{"compound": "La2NiSb", "space_group": "Amm2", "method": "DFT (PBEsol)", "polycrystalline shear wave velocity [km s⁻¹]": 1.826, "elastic Debye temperature θ_D [K]": 204.7}
{"compound": "CsI3Rb2", "space_group": "P-3m1", "method": "DFT-LDA", "harmonic average of the effective mass of holes over crystal directions [m0]": 0.861, "Voigt–Reuss–Hill shear modulus [GPa]": 7.29, "E_Hill [GPa]": 19.29, "c11 [GPa]": 28.33, "c12 [GPa]": 10.54}